DFT results

According to r2SCAN meta-GGA, Cu diffusing by the vacancy mechanism in tantalum diboride (P6/mmm, #191) (substituting for Ta, as a complex with a vacant Ta site) has a Q$_{Bader}$(Cu), lowest-energy state of 0.29 e, a local magnetic moment on Cu in the most stable configuration of 0.0 Bohr magnetons, a relaxation volume in the lowest-energy state of -3.4 Å3 and a d$_{min}$(Cu-B) in the lowest-energy configuration of 2.00 Å.